Computed values

According to LDA, Na2LaBiSe3S in #6 (remark: doubtful: it includes the strain energy of another functional's geometry) has an alloy formation enthalpy from the P2/m parent compounds Na2LaBiS4 and Na2LaBiSe4 of 9.290 meV atom⁻¹.